Relaxed structures from a DFT study of the reaction Bi (adatom) + Sb (top layer) → Bi (top layer) + Sb (adatom) (incorporation of an adatom) on clean GaSb(110)

They can include metastable forms and reference structures, such as a clean host or a free molecule. Learned potentials proposed many of the starting structures, and made any amorphous part.

A slab (BiGa30H12Sb30, net moment 1 μB), relaxed in r2SCAN+rVV10 with the first 24 atoms held:
73
Lattice="12.9505 0 0 0 12.2098 0 0 0 25" pbc="T T F"
H 2.158 3.586 6
H 6.475 3.586 6
H 10.792 3.586 6
H 2.158 9.691 6
H 6.475 9.691 6
H 10.792 9.691 6
H 0 0.906 6.123
H 4.317 0.906 6.123
H 8.634 0.906 6.123
H 0 7.011 6.123
H 4.317 7.011 6.123
H 8.634 7.011 6.123
Ga 0 0 7.404
Ga 4.317 0 7.404
Ga 8.634 0 7.404
Sb 2.158 4.579 7.404
Sb 6.475 4.579 7.404
Sb 10.792 4.579 7.404
Ga 0 6.105 7.404
Ga 4.317 6.105 7.404
Ga 8.634 6.105 7.404
Sb 2.158 10.684 7.404
Sb 6.475 10.684 7.404
Sb 10.792 10.684 7.404
Ga 2.158 2.95 9.494
Ga 6.485 2.972 9.528
Ga 10.782 2.971 9.528
Ga 2.158 9.079 9.514
Ga 6.488 9.085 9.522
Ga 10.779 9.085 9.522
Sb 4.327 1.444 9.578
Sb 8.634 1.432 9.589
Sb 12.94 1.444 9.578
Sb 8.633 7.54 9.586
Sb 4.326 7.565 9.562
Sb 12.941 7.565 9.562
Sb 2.158 4.52 11.625
Sb 6.479 4.457 11.735
Sb 10.788 4.457 11.735
Ga 4.347 6.008 11.667
Ga 8.634 5.998 11.723
Ga 12.92 6.008 11.667
Sb 2.158 10.603 11.69
Sb 6.487 10.572 11.729
Sb 10.78 10.572 11.729
Ga 4.336 12.115 11.711
Ga 12.931 12.114 11.711
Ga 8.634 12.141 11.759
Ga 2.158 3.02 13.779
Sb 0.022 7.495 13.822
Sb 4.296 7.496 13.821
Ga 2.159 9.058 13.848
Sb 4.318 1.469 13.863
Sb 8.633 1.513 13.913
Sb 12.948 1.469 13.863
Sb 8.634 7.537 13.876
Ga 10.818 9.05 13.93
Ga 6.45 9.05 13.93
Ga 6.456 3.063 14.033
Ga 10.811 3.063 14.033
Ga 4.334 11.639 15.518
Ga 12.932 11.639 15.518
Ga 8.633 11.658 15.519
Ga 8.634 5.589 15.639
Ga 0.077 5.769 15.824
Ga 4.241 5.771 15.824
Sb 2.158 10.311 16.216
Sb 6.481 10.346 16.274
Sb 10.786 10.346 16.274
Bi 2.159 3.949 16.361
Sb 6.422 4.357 16.384
Sb 10.846 4.356 16.384
Sb 2.158 6.919 17.237

A slab (BiGa30H12Sb30, net moment 1 μB), relaxed in r2SCAN+rVV10 with the first 24 atoms held:
73
Lattice="12.9505 0 0 0 12.2098 0 0 0 25" pbc="T T F"
H 2.158 3.586 6
H 6.475 3.586 6
H 10.792 3.586 6
H 2.158 9.691 6
H 6.475 9.691 6
H 10.792 9.691 6
H 0 0.906 6.123
H 4.317 0.906 6.123
H 8.634 0.906 6.123
H 0 7.011 6.123
H 4.317 7.011 6.123
H 8.634 7.011 6.123
Ga 0 0 7.404
Ga 4.317 0 7.404
Ga 8.634 0 7.404
Sb 2.158 4.579 7.404
Sb 6.475 4.579 7.404
Sb 10.792 4.579 7.404
Ga 0 6.105 7.404
Ga 4.317 6.105 7.404
Ga 8.634 6.105 7.404
Sb 2.158 10.684 7.404
Sb 6.475 10.684 7.404
Sb 10.792 10.684 7.404
Ga 2.149 2.972 9.53
Ga 6.474 2.951 9.495
Ga 10.802 2.971 9.528
Ga 2.147 9.085 9.523
Ga 6.475 9.078 9.512
Ga 10.803 9.084 9.521
Sb 0 1.432 9.589
Sb 4.306 1.444 9.578
Sb 8.643 1.446 9.576
Sb 0 7.541 9.586
Sb 4.308 7.563 9.563
Sb 8.642 7.564 9.561
Sb 6.475 4.516 11.629
Sb 2.154 4.458 11.738
Sb 10.796 4.456 11.736
Ga 4.289 6.006 11.669
Ga 8.663 6.006 11.664
Ga 12.949 5.996 11.72
Sb 2.15 10.574 11.73
Sb 6.478 10.604 11.686
Sb 10.799 10.576 11.725
Ga 4.303 12.117 11.711
Ga 8.649 12.122 11.712
Ga 12.949 12.135 11.752
Ga 6.472 3.02 13.79
Sb 4.337 7.5 13.82
Sb 8.619 7.5 13.813
Ga 6.476 9.059 13.841
Sb 4.314 1.466 13.867
Sb 8.634 1.469 13.87
Sb 12.948 1.502 13.907
Sb 12.947 7.54 13.87
Ga 2.181 9.052 13.931
Ga 10.769 9.058 13.926
Ga 2.17 3.054 14.027
Ga 10.777 3.057 14.03
Ga 4.301 11.635 15.521
Ga 8.652 11.638 15.522
Ga -0.001 11.652 15.52
Ga 12.929 5.614 15.653
Ga 8.573 5.745 15.789
Ga 4.416 5.785 15.831
Sb 6.478 10.305 16.216
Sb 6.492 4.046 16.262
Sb 2.153 10.345 16.278
Sb 10.797 10.342 16.276
Sb 10.738 4.345 16.385
Bi 2.212 4.316 16.493
Sb 6.51 6.902 17.221

A slab (BiGa30H12Sb30, net moment 1 μB), relaxed in r2SCAN+rVV10 with the first 24 atoms held:
73
Lattice="12.9505 0 0 0 12.2098 0 0 0 25" pbc="T T F"
H 2.158 3.586 6
H 6.475 3.586 6
H 10.792 3.586 6
H 2.158 9.691 6
H 6.475 9.691 6
H 10.792 9.691 6
H 0 0.906 6.123
H 4.317 0.906 6.123
H 8.634 0.906 6.123
H 0 7.011 6.123
H 4.317 7.011 6.123
H 8.634 7.011 6.123
Ga 0 0 7.404
Ga 4.317 0 7.404
Ga 8.634 0 7.404
Sb 2.158 4.579 7.404
Sb 6.475 4.579 7.404
Sb 10.792 4.579 7.404
Ga 0 6.105 7.404
Ga 4.317 6.105 7.404
Ga 8.634 6.105 7.404
Sb 2.158 10.684 7.404
Sb 6.475 10.684 7.404
Sb 10.792 10.684 7.404
Ga 2.146 2.975 9.528
Ga 6.474 2.959 9.506
Ga 10.805 2.975 9.526
Ga 2.146 9.081 9.525
Ga 6.475 9.067 9.494
Ga 10.805 9.081 9.524
Sb 0 1.438 9.586
Sb 4.303 1.456 9.571
Sb 8.647 1.458 9.57
Sb 0 7.531 9.592
Sb 4.308 7.552 9.57
Sb 8.642 7.553 9.568
Sb 6.478 10.652 11.62
Sb 10.794 4.434 11.748
Sb 6.475 4.467 11.681
Ga -0.001 5.978 11.725
Ga 4.296 5.973 11.666
Ga 8.656 5.972 11.661
Sb 2.14 10.595 11.721
Sb 10.809 10.597 11.717
Ga 4.289 12.136 11.705
Ga 8.663 12.142 11.706
Sb 2.157 4.436 11.75
Ga -0.001 12.171 11.769
Ga 6.475 9.045 13.688
Sb 4.331 7.514 13.776
Sb 8.622 7.515 13.771
Sb 4.319 1.441 13.895
Sb 8.63 1.446 13.897
Sb 12.949 1.533 13.945
Ga 6.473 3.016 13.909
Sb 12.947 7.538 13.859
Ga 2.175 9.052 13.895
Ga 10.774 9.057 13.891
Ga 2.192 3.081 14.084
Ga 10.757 3.082 14.085
Ga 4.216 11.592 15.534
Ga 8.738 11.597 15.535
Ga 0.001 11.657 15.524
Ga 12.929 5.631 15.67
Ga 8.477 5.889 15.841
Ga 4.516 5.949 15.89
Sb 6.48 10.268 16.079
Sb 6.484 4.174 16.281
Sb 2.11 10.276 16.292
Sb 10.842 10.276 16.29
Sb 10.683 4.459 16.391
Bi 2.273 4.44 16.502
Sb 6.504 7.449 17.195

A slab (BiGa30H12Sb30, net moment 1 μB), relaxed in r2SCAN+rVV10 with the first 24 atoms held:
73
Lattice="12.9505 0 0 0 12.2098 0 0 0 25" pbc="T T F"
H 2.158 3.586 6
H 6.475 3.586 6
H 10.792 3.586 6
H 2.158 9.691 6
H 6.475 9.691 6
H 10.792 9.691 6
H 0 0.906 6.123
H 4.317 0.906 6.123
H 8.634 0.906 6.123
H 0 7.011 6.123
H 4.317 7.011 6.123
H 8.634 7.011 6.123
Ga 0 0 7.404
Ga 4.317 0 7.404
Ga 8.634 0 7.404
Sb 2.158 4.579 7.404
Sb 6.475 4.579 7.404
Sb 10.792 4.579 7.404
Ga 0 6.105 7.404
Ga 4.317 6.105 7.404
Ga 8.634 6.105 7.404
Sb 2.158 10.684 7.404
Sb 6.475 10.684 7.404
Sb 10.792 10.684 7.404
Ga 2.158 2.976 9.518
Ga 6.486 2.98 9.522
Ga 10.781 2.98 9.522
Ga 2.158 9.055 9.493
Ga 6.485 9.076 9.528
Ga 10.783 9.076 9.528
Sb 8.634 1.438 9.584
Sb 4.325 1.461 9.562
Sb 12.942 1.461 9.562
Sb 4.326 7.548 9.577
Sb 8.634 7.536 9.589
Sb 12.941 7.548 9.577
Sb 2.158 10.628 11.621
Sb 2.159 4.494 11.701
Sb 6.485 4.464 11.731
Sb 10.783 4.464 11.731
Ga 4.334 6.008 11.709
Ga 12.933 6.008 11.709
Sb 6.481 10.567 11.731
Sb 10.786 10.567 11.731
Ga 4.348 12.117 11.67
Ga 8.634 12.108 11.719
Ga 12.92 12.117 11.669
Ga 8.634 6.028 11.753
Sb 0.021 1.394 13.826
Sb 4.296 1.394 13.826
Ga 2.158 9.109 13.76
Sb 8.634 1.433 13.877
Ga 6.452 2.95 13.939
Ga 10.816 2.95 13.939
Ga 2.158 2.962 13.874
Sb 4.328 7.575 13.856
Sb 8.634 7.61 13.903
Sb 12.939 7.574 13.856
Ga 6.464 9.164 14.018
Ga 10.804 9.164 14.018
Ga 4.356 5.561 15.54
Ga 8.634 5.554 15.516
Ga 12.912 5.561 15.54
Ga 8.635 11.692 15.635
Ga 0.07 11.833 15.792
Ga 4.247 11.832 15.791
Sb 2.16 10.108 16.244
Sb 6.492 4.249 16.28
Sb 10.776 4.249 16.28
Bi 2.159 4.189 16.355
Sb 6.43 10.437 16.38
Sb 10.839 10.436 16.38
Sb 2.158 0.702 17.248

A slab (BiGa30H12Sb30, net moment 1 μB), relaxed in r2SCAN+rVV10 with the first 24 atoms held:
73
Lattice="12.9505 0 0 0 12.2098 0 0 0 25" pbc="T T F"
H 2.158 3.586 6
H 6.475 3.586 6
H 10.792 3.586 6
H 2.158 9.691 6
H 6.475 9.691 6
H 10.792 9.691 6
H 0 0.906 6.123
H 4.317 0.906 6.123
H 8.634 0.906 6.123
H 0 7.011 6.123
H 4.317 7.011 6.123
H 8.634 7.011 6.123
Ga 0 0 7.404
Ga 4.317 0 7.404
Ga 8.634 0 7.404
Sb 2.158 4.579 7.404
Sb 6.475 4.579 7.404
Sb 10.792 4.579 7.404
Ga 0 6.105 7.404
Ga 4.317 6.105 7.404
Ga 8.634 6.105 7.404
Sb 2.158 10.684 7.404
Sb 6.475 10.684 7.404
Sb 10.792 10.684 7.404
Ga 2.145 2.977 9.527
Ga 6.475 2.965 9.498
Ga 10.805 2.976 9.525
Ga 2.146 9.08 9.527
Ga 6.475 9.063 9.504
Ga 10.805 9.079 9.526
Sb 0 1.426 9.593
Sb 4.308 1.449 9.567
Sb 8.641 1.45 9.566
Sb 0 7.543 9.586
Sb 4.304 7.56 9.572
Sb 8.646 7.56 9.571
Sb 6.476 4.543 11.631
Sb 2.14 4.493 11.723
Sb 10.81 4.49 11.72
Ga 4.29 6.033 11.709
Ga 8.662 6.033 11.708
Sb 2.156 10.539 11.749
Sb 10.792 10.541 11.745
Sb 6.476 10.574 11.676
Ga -0.001 12.082 11.726
Ga 4.295 12.077 11.659
Ga 8.655 12.081 11.661
Ga 12.949 6.068 11.77
Ga 6.475 2.94 13.708
Sb 4.33 1.406 13.77
Sb 8.622 1.408 13.773
Sb 0.002 1.436 13.86
Ga 2.18 2.952 13.896
Ga 10.775 2.951 13.898
Sb 4.321 7.545 13.899
Sb 8.63 7.548 13.897
Sb 12.946 7.639 13.945
Ga 6.474 9.118 13.898
Ga 2.194 9.181 14.083
Ga 10.755 9.186 14.078
Ga 8.724 5.487 15.533
Ga 4.235 5.505 15.566
Ga 12.926 5.572 15.55
Ga 0 11.713 15.645
Ga 4.478 11.991 15.841
Ga 8.475 11.989 15.841
Sb 6.483 4.162 16.099
Sb 10.824 4.176 16.294
Sb 6.476 10.266 16.277
Bi 2.104 4.133 16.409
Sb 2.257 10.56 16.388
Sb 10.695 10.559 16.387
Sb 6.477 1.303 17.184

A slab (BiGa30H12Sb30, net moment 1 μB), relaxed in r2SCAN+rVV10 with the first 24 atoms held:
73
Lattice="12.9505 0 0 0 12.2098 0 0 0 25" pbc="T T F"
H 2.158 3.586 6
H 6.475 3.586 6
H 10.792 3.586 6
H 2.158 9.691 6
H 6.475 9.691 6
H 10.792 9.691 6
H 0 0.906 6.123
H 4.317 0.906 6.123
H 8.634 0.906 6.123
H 0 7.011 6.123
H 4.317 7.011 6.123
H 8.634 7.011 6.123
Ga 0 0 7.404
Ga 4.317 0 7.404
Ga 8.634 0 7.404
Sb 2.158 4.579 7.404
Sb 6.475 4.579 7.404
Sb 10.792 4.579 7.404
Ga 0 6.105 7.404
Ga 4.317 6.105 7.404
Ga 8.634 6.105 7.404
Sb 2.158 10.684 7.404
Sb 6.475 10.684 7.404
Sb 10.792 10.684 7.404
Ga 2.144 2.97 9.52
Ga 6.484 2.97 9.519
Ga 10.798 2.98 9.523
Ga 2.155 9.073 9.52
Ga 6.474 9.062 9.49
Ga 10.796 9.086 9.529
Sb 12.946 1.443 9.579
Sb 4.313 1.462 9.567
Sb 8.646 1.456 9.573
Sb 4.313 7.543 9.566
Sb 8.64 7.545 9.587
Sb 12.943 7.542 9.586
Ga 4.303 5.95 11.647
Sb 6.486 10.639 11.62
Sb 6.481 4.447 11.72
Sb 10.782 4.435 11.743
Sb 2.134 4.456 11.72
Ga 8.638 5.986 11.711
Ga 12.935 5.996 11.719
Sb 2.161 10.6 11.702
Sb 10.814 10.609 11.722
Ga 8.655 12.138 11.71
Ga 0.024 12.157 11.743
Ga 4.305 12.15 11.706
Sb 4.314 7.49 13.74
Ga 6.433 9.007 13.669
Sb 8.573 1.415 13.914
Sb 0.049 1.498 13.916
Sb 4.289 1.532 13.85
Sb 8.638 7.54 13.853
Sb 0.014 7.556 13.857
Ga 2.201 9.068 13.876
Ga 10.794 9.076 13.9
Ga 10.779 2.954 13.993
Ga 6.463 3.07 14.026
Ga 2.178 3.166 14.073
Ga 12.925 11.646 15.533
Ga 4.11 11.729 15.482
Ga 8.683 5.548 15.571
Ga 0.086 5.609 15.621
Ga 8.698 11.582 15.585
Ga 4.58 6.261 16.032
Sb 6.303 10.347 15.976
Sb 10.857 4.289 16.3
Sb 6.481 4.379 16.323
Sb 2.116 10.283 16.288
Sb 10.818 10.269 16.319
Bi 2.394 4.527 16.49
Sb 5.222 8.296 17.709

A slab (BiGa30H12Sb30, net moment 1 μB), relaxed in r2SCAN+rVV10 with the first 24 atoms held:
73
Lattice="12.9505 0 0 0 12.2098 0 0 0 25" pbc="T T F"
H 2.158 3.586 6
H 6.475 3.586 6
H 10.792 3.586 6
H 2.158 9.691 6
H 6.475 9.691 6
H 10.792 9.691 6
H 0 0.906 6.123
H 4.317 0.906 6.123
H 8.634 0.906 6.123
H 0 7.011 6.123
H 4.317 7.011 6.123
H 8.634 7.011 6.123
Ga 0 0 7.404
Ga 4.317 0 7.404
Ga 8.634 0 7.404
Sb 2.158 4.579 7.404
Sb 6.475 4.579 7.404
Sb 10.792 4.579 7.404
Ga 0 6.105 7.404
Ga 4.317 6.105 7.404
Ga 8.634 6.105 7.404
Sb 2.158 10.684 7.404
Sb 6.475 10.684 7.404
Sb 10.792 10.684 7.404
Ga 2.154 2.969 9.524
Ga 6.474 2.959 9.491
Ga 10.797 2.983 9.532
Ga 2.143 9.073 9.518
Ga 6.486 9.073 9.517
Ga 10.798 9.084 9.522
Sb 4.314 1.439 9.562
Sb 8.64 1.442 9.587
Sb 12.942 1.436 9.589
Sb 12.945 7.547 9.579
Sb 4.314 7.568 9.566
Sb 8.647 7.558 9.574
Sb 6.484 4.535 11.624
Ga 4.304 12.044 11.631
Sb 2.162 4.504 11.705
Sb 10.815 4.507 11.726
Ga 8.653 6.033 11.713
Ga 0.024 6.059 11.749
Ga 4.307 6.052 11.709
Sb 6.484 10.547 11.718
Sb 10.78 10.536 11.744
Sb 2.131 10.556 11.716
Ga 8.638 12.089 11.709
Ga 12.933 12.098 11.722
Sb 4.315 1.378 13.715
Ga 6.433 2.896 13.668
Sb 8.642 1.437 13.848
Sb 0.021 1.458 13.856
Ga 2.213 2.964 13.867
Ga 10.797 2.974 13.903
Sb 8.569 7.509 13.924
Sb 0.05 7.605 13.925
Sb 4.291 7.641 13.856
Ga 10.774 9.053 13.996
Ga 6.466 9.178 14.031
Ga 2.184 9.273 14.075
Ga 4.125 5.645 15.511
Ga 8.685 5.455 15.591
Ga 12.904 5.553 15.564
Ga 0.1 11.697 15.592
Ga 8.679 11.661 15.573
Ga 4.523 0.122 15.998
Sb 6.292 4.223 15.978
Sb 10.803 4.154 16.328
Sb 10.862 10.399 16.297
Sb 6.468 10.497 16.324
Bi 2.137 4.112 16.41
Sb 2.368 10.66 16.374
Sb 5.03 2.218 17.667

A slab (BiGa30H12Sb30, net moment 1 μB), relaxed in r2SCAN+rVV10 with the first 24 atoms held:
73
Lattice="12.9505 0 0 0 12.2098 0 0 0 25" pbc="T T F"
H 2.158 3.586 6
H 6.475 3.586 6
H 10.792 3.586 6
H 2.158 9.691 6
H 6.475 9.691 6
H 10.792 9.691 6
H 0 0.906 6.123
H 4.317 0.906 6.123
H 8.634 0.906 6.123
H 0 7.011 6.123
H 4.317 7.011 6.123
H 8.634 7.011 6.123
Ga 0 0 7.404
Ga 4.317 0 7.404
Ga 8.634 0 7.404
Sb 2.158 4.579 7.404
Sb 6.475 4.579 7.404
Sb 10.792 4.579 7.404
Ga 0 6.105 7.404
Ga 4.317 6.105 7.404
Ga 8.634 6.105 7.404
Sb 2.158 10.684 7.404
Sb 6.475 10.684 7.404
Sb 10.792 10.684 7.404
Ga 2.148 2.973 9.529
Ga 6.475 2.953 9.499
Ga 10.803 2.972 9.527
Ga 2.147 9.085 9.525
Ga 6.475 9.076 9.508
Ga 10.804 9.084 9.523
Sb 0.001 1.435 9.587
Sb 4.306 1.448 9.576
Sb 8.644 1.449 9.575
Sb 0.001 7.537 9.589
Sb 4.308 7.56 9.564
Sb 8.642 7.561 9.561
Sb 6.475 4.498 11.649
Sb 2.155 4.448 11.744
Sb 10.794 4.446 11.74
Ga 4.291 5.993 11.664
Ga 8.661 5.993 11.658
Ga 12.949 5.986 11.72
Sb 2.148 10.584 11.727
Sb 6.478 10.621 11.668
Sb 10.802 10.586 11.724
Ga 4.3 12.127 11.713
Ga 8.652 12.132 11.714
Ga 0 12.149 11.758
Ga 6.472 3.028 13.841
Sb 4.334 7.504 13.798
Sb 8.622 7.504 13.791
Ga 6.476 9.053 13.793
Sb 4.318 1.458 13.886
Sb 8.629 1.462 13.888
Sb 12.948 1.512 13.922
Sb 12.949 7.538 13.862
Ga 2.18 9.051 13.916
Ga 10.773 9.056 13.912
Ga 2.177 3.061 14.05
Ga 10.769 3.064 14.051
Ga 4.278 11.612 15.53
Ga 8.676 11.617 15.531
Ga 0 11.651 15.52
Ga 12.932 5.622 15.658
Ga 4.441 5.839 15.846
Ga 8.549 5.793 15.798
Sb 6.48 10.275 16.183
Sb 6.491 4.11 16.281
Sb 2.139 10.317 16.281
Sb 10.812 10.316 16.28
Sb 10.723 4.385 16.389
Bi 2.232 4.358 16.502
Sb 6.508 7.1 17.178
